DFT results

formula & case & functional & remark & result \\
\hline
amorphous InGaZnO4 of low density (4.75 g/cm³) & Zn atom (neighbours O at 1.86, 1.88 and 1.91 Å; nearest metal Ga at 3.06 Å; 4.62 Å from the defect) at an O vacancy (charge +1; the missing O was bonded to 1 Ga and 2 Zn; nearest metals Ga at 1.8 Å, Zn at 2.6 Å, Zn at 2.8 Å, In at 3.0 Å and Ga at 3.7 Å) & HSE06 on r2SCAN geometries & not checked against measurements; a learned potential made the glass; the isotropic part lacks core polarization; this form is never the stable one in HSE06 & isotropic ⁶⁷Zn hyperfine coupling 17.1 MHz; principal ⁶⁷Zn hyperfine value (smallest in size) 16.3 MHz; principal ⁶⁷Zn hyperfine value (middle in size) 16.9 MHz; principal ⁶⁷Zn hyperfine value (largest in size) 18.2 MHz \\
slab model of the antipolar orthorhombic Pbca ZrO₂ (001) surface (free-standing, 6 cation layers) & hkl relative to a 10.1 Å × 5.3 Å × 5.1 Å cell, unpassivated & r2SCAN on r2SCAN+rVV10 geometries & not checked against measurements & surface energy (mean of both faces) 1.78 J/m²; energy relative to the bulk monoclinic (P21/c) phase 530.7 meV per cation; energy of the crystal that it was cut from relative to the bulk monoclinic (P21/c) phase 39.8 meV per cation; magnitude of the difference between its faces' vacuum levels 0.00 eV \\